compound, system, theory, remark, result
GeH4 on Si(100)-(2×1) with each dimer atom capped by a single Cl, "not dissociated, surface concentration 0.85E14 cm-2", r²SCAN+rVV10, -, net QTAIM charge of the adsorbate 0.01 e; adsorption-induced vacuum level shift 0.00 eV
O2 adsorbed on Ru(0001) precovered with 9.8 O per nm², 1.02 nm² cell, rev-vdW-DF2, -, net atoms-in-molecules (AIM) charge of the adsorbate -0.77 e; change in work function due to adsorption 0.23 eV; highest-frequency harmonic mode of the adsorbate 700 cm⁻¹
MgCp2 adsorbed on α-quartz SiO2(0001) with 9.7 geminal silanols per nm², "not dissociated, surface concentration 0.70E14 cm-2", r²SCAN+rVV10, -, net QTAIM charge of the adsorbate 0.02 e; adsorption-induced vacuum level shift 0.04 eV
surface-bound Ta(CH3NCH2) on silicon-terminated TaSi2(10-12), -, rev-vdW-DF2, -, net atoms-in-molecules (AIM) charge of the adsorbate 0.08 e; adsorption-induced work function change at a coverage of one adsorbate per 1.53 nm² -0.56 eV; highest-frequency harmonic mode of the adsorbate 2990 cm⁻¹
BN adsorbed on Ir(111), -, rev-vdW-DF2, -, net atoms-in-molecules (AIM) charge of the adsorbate -0.40 e; adsorption-induced work function change at a coverage of one adsorbate per 1.03 nm² -0.06 eV; highest-frequency harmonic mode of the adsorbate 1087 cm⁻¹
pyrrole adsorbed on β-Si3N4(0001) with 6.0 F and 6.0 NH per nm², "not dissociated, surface concentration 0.67E14 cm-2", r²SCAN+rVV10, -, net QTAIM charge of the adsorbate 0.05 e; adsorption-induced vacuum level shift -0.23 eV
"InMe3 adsorbed on TiN(111), with a full layer of NH in the places of the next N", "not dissociated, surface concentration 1.08E14 cm-2", r²SCAN+rVV10, an idealized termination, net QTAIM charge of the adsorbate -0.06 e; adsorbate-induced work function change 0.98 eV
"bis(1-dimethylamino-2-methyl-2-propoxo)germanium adsorbed on hydroxylated α-Al2O3(0001), with 15.3 bridging OH per nm²", "coverage 0.73 per nm², intact", r²SCAN+rVV10, -, net QTAIM charge of the adsorbate 0.05 e; adsorption-induced vacuum level shift -0.52 eV
MoO2Br adsorbed on Mo(110) precovered with 10.7 O per nm², 1.12 nm² cell, rev-vdW-DF2, "the layer rearranges into a higher form than its reference, and a lower one may exist; the layer has a lower arrangement that the search missed", net atoms-in-molecules (AIM) charge of the adsorbate -1.09 e; change in work function due to adsorption -0.05 eV; highest-frequency harmonic mode of the adsorbate 620 cm⁻¹
TaNF adsorbed on N-terminated ε-TaN(10-11), -, rev-vdW-DF2, -, net atoms-in-molecules (AIM) charge of the adsorbate 0.08 e; adsorption-induced work function change at a coverage of one adsorbate per 1.12 nm² 0.33 eV; highest-frequency harmonic mode of the adsorbate 682 cm⁻¹
CN on Rh(211), -, rev-vdW-DF2, -, net atoms-in-molecules (AIM) charge of the adsorbate -0.72 e; adsorption-induced work function change at a coverage of one adsorbate per 1.07 nm² 0.14 eV; highest-frequency harmonic mode of the adsorbate 1268 cm⁻¹
CHOH(ads) on CoSi(100) with Co/Si termination, -, rev-vdW-DF2, -, net atoms-in-molecules (AIM) charge of the adsorbate -0.73 e; adsorption-induced work function change at a coverage of one adsorbate per 1.17 nm² -0.07 eV; highest-frequency harmonic mode of the adsorbate 3300 cm⁻¹
adsorbed RuO4 on β-Ga2O3(010) after fluorination to 2.9 terminal plus 8.7 bridging F per nm², "not dissociated, surface concentration 0.73E14 cm-2", r²SCAN+rVV10, "the surface is metastable, as it has a lower form", net QTAIM charge of the adsorbate 0.06 e; adsorption-induced vacuum level shift -0.53 eV
CH3N(CH3)CH2CH(CH2)O adsorbed on Al-terminated θ-CuAl2(001), -, rev-vdW-DF2, the surface itself rearranges, net atoms-in-molecules (AIM) charge of the adsorbate -1.74 e; adsorption-induced work function change at a coverage of one adsorbate per 1.46 nm² -0.91 eV; highest-frequency harmonic mode of the adsorbate 3040 cm⁻¹
aniline adsorbed on amorphous HfO2 with 6.7 OH per nm², "not dissociated, surface concentration 0.84E14 cm-2", r²SCAN+rVV10, "one small patch, and a learned potential made the glass", net QTAIM charge of the adsorbate 0.04 e; adsorption-induced vacuum level shift -0.45 eV
Si(nPr)Cl3 adsorbed on bare Cu(111), "not dissociated, surface concentration 1.14E14 cm-2", r²SCAN+rVV10, "at best metastable, as a reacted form is lower in r2SCAN+rVV10", net QTAIM charge of the adsorbate -0.06 e; adsorbate-induced work function change -0.51 eV
"Si(OEt)4 adsorbed on Ge(100)-(2×1), with one H on each dimer atom", "coverage 0.78 per nm², intact", r²SCAN+rVV10, -, net QTAIM charge of the adsorbate -0.03 e; adsorption-induced vacuum level shift -0.15 eV
surface-bound SiH2Br on silicon-terminated NbSi2(10-12), -, rev-vdW-DF2, "some starts fell apart, so it may be short-lived", net atoms-in-molecules (AIM) charge of the adsorbate -0.55 e; adsorption-induced work function change at a coverage of one adsorbate per 1.53 nm² 0.07 eV; highest-frequency harmonic mode of the adsorbate 1446 cm⁻¹
"WCl5 adsorbed on hydroxylated rutile SnO2(110), with 4.7 terminal OH and 4.7 bridging OH per nm²", "not dissociated, surface concentration 0.78E14 cm-2", r²SCAN+rVV10, "the gap nearly closes, so it's sensitive to the cell and method; a bond of the surface opens", net QTAIM charge of the adsorbate -0.16 e; adsorption-induced vacuum level shift 0.69 eV; absolute Hirshfeld spin moment of the adsorbate 0.61 Bohr magnetons
surface-bound N(CH3)2 on silicon-terminated NiSi2(111), -, rev-vdW-DF2, -, net atoms-in-molecules (AIM) charge of the adsorbate -0.71 e; adsorption-induced work function change at a coverage of one adsorbate per 1.15 nm² -0.39 eV; highest-frequency harmonic mode of the adsorbate 2986 cm⁻¹
Zr(CH3)Cp adsorbed on Si-terminated ZrSi2(021) (axes c < a < b), -, rev-vdW-DF2, -, net atoms-in-molecules (AIM) charge of the adsorbate 0.53 e; adsorption-induced work function change at a coverage of one adsorbate per 0.92 nm² -0.81 eV; highest-frequency harmonic mode of the adsorbate 3152 cm⁻¹
"Si2H6 on p(2×1)-O/W(110), 0.5 ML O in threefold hollows", "not dissociated, surface concentration 0.88E14 cm-2", r²SCAN+rVV10, "at best metastable, as a reacted form is lower in r2SCAN+rVV10; some Bader basins are ill defined", net QTAIM charge of the adsorbate 0.06 e
AlI4(ads) on Al3Sc(111) with Al/Sc termination, -, rev-vdW-DF2, "some starts fell apart, so it may be short-lived", net atoms-in-molecules (AIM) charge of the adsorbate -0.72 e; adsorption-induced work function change at a coverage of one adsorbate per 1.16 nm² 0.43 eV; highest-frequency harmonic mode of the adsorbate 360 cm⁻¹
HfCl4 on AlN(10-10) with every top Al capped by one OH and every top N capped by one H, "not dissociated, surface concentration 1.08E14 cm-2", r²SCAN+rVV10, "the surface is metastable, as it has a lower form", net QTAIM charge of the adsorbate -0.12 e; adsorption-induced vacuum level shift 1.58 eV
PtO(acac)/Pt(111), acac: acetylacetonate, rev-vdW-DF2, -, net atoms-in-molecules (AIM) charge of the adsorbate -0.14 e; adsorption-induced work function change at a coverage of one adsorbate per 1.29 nm² -1.02 eV; highest-frequency harmonic mode of the adsorbate 3048 cm⁻¹
MoO2(HBr)(NH)Br(ads) on β-Mo2N(001) (Mo/N-term.), -, rev-vdW-DF2, "some starts fell apart, so it may be short-lived", net atoms-in-molecules (AIM) charge of the adsorbate -1.69 e; adsorption-induced work function change at a coverage of one adsorbate per 1.08 nm² 0.42 eV; highest-frequency harmonic mode of the adsorbate 3381 cm⁻¹
Mo(CO)2 adsorbed on Si-terminated Mo3Si(110), -, rev-vdW-DF2, -, net atoms-in-molecules (AIM) charge of the adsorbate 0.00 e; adsorption-induced work function change at a coverage of one adsorbate per 1.35 nm² 0.38 eV; highest-frequency harmonic mode of the adsorbate 1947 cm⁻¹
"CHC on δ-Ni2Si(100), Ni-terminated, in the b < a < c axis setting", -, rev-vdW-DF2, -, net atoms-in-molecules (AIM) charge of the adsorbate -0.49 e; adsorption-induced work function change at a coverage of one adsorbate per 1.05 nm² -0.07 eV; highest-frequency harmonic mode of the adsorbate 3192 cm⁻¹
CH3C(O)CHC(CH2)O(ads) on IrAl(110) with Al/Ir termination, -, rev-vdW-DF2, -, net atoms-in-molecules (AIM) charge of the adsorbate -1.25 e; adsorption-induced work function change at a coverage of one adsorbate per 1.02 nm² -0.64 eV; highest-frequency harmonic mode of the adsorbate 3111 cm⁻¹
"SiCl2N(CH3)2/RuSi(110) (CsCl-type, Ru/Si-terminated)", -, rev-vdW-DF2, -, net atoms-in-molecules (AIM) charge of the adsorbate -0.02 e; adsorption-induced work function change at a coverage of one adsorbate per 0.97 nm² -0.16 eV; highest-frequency harmonic mode of the adsorbate 3034 cm⁻¹
"SiF/RhSi(011) (MnP-type, Si-terminated, axes b < a < c)", -, rev-vdW-DF2, -, net atoms-in-molecules (AIM) charge of the adsorbate 0.35 e; adsorption-induced work function change at a coverage of one adsorbate per 1.58 nm² 0.14 eV; highest-frequency harmonic mode of the adsorbate 826 cm⁻¹
GaEt3 adsorbed on a free monolayer of h-BN, "not dissociated, surface concentration 0.74E14 cm-2", r²SCAN+rVV10, -, net QTAIM charge of the adsorbate -0.02 e; adsorption-induced vacuum level shift 0.06 eV